We ran RPBE//rev-vdW-DF2 on the reaction CH3C(C)OH* → CH3CC* + OH* on Ru(0001) and found that its barrier height from the adsorbed reactant to the transition state is 0.79 eV.
We ran r²SCAN+rVV10//rev-vdW-DF2 on the reaction Rh(cod)(Cp)* → Rh(cyclo[CCHCHCHCH])(cod)* + H* on Rh(111) precovered with 1.3 (Cp) per nm² (1.57 nm² cell, cod: 1,5-cyclooctadiene) (remark: the same calculation in rev-vdW-DF2 missed its lab check on clean surfaces' barriers; the slab's lower magnetic state isn't used) and found that its barrier height from the adsorbed reactant to the transition state is 0.34 eV and its transition-state destabilisation relative to the clean surface, both energies referenced to the gas (positive = less stable) is 0.18 eV.
We ran r²SCAN+rVV10//rev-vdW-DF2 on *NH3 → *NH2 + *H on NH*-precovered Mo(110), 7.1 NH* nm⁻² (supercell area of 1.12 nm²) (remark: the same calculation in rev-vdW-DF2 missed its lab check on clean surfaces' barriers; the layer rearranges into a lower form than its reference; the layer has a lower arrangement that the search missed; counts from the reactant's rearranged layer; the search may have missed a lower arrangement of the layer) and found that its barrier height from the adsorbed reactant to the transition state is 0.65 eV.
When the reaction Ir(EtCp)(cod)* → Ir(EtCp)* + cod* on Ir(111) precovered with 7.4 O per nm² (1.61 nm² cell, cod: 1,5-cyclooctadiene) is calculated with RPBE//rev-vdW-DF2 (remark: includes a transfer of charge that depends on the cell, and is probably overstated; DFT didn't follow the whole path; the reactant is unbound in this method, so this means little), the barrier height from the adsorbed reactant to the transition state is 2.01 eV.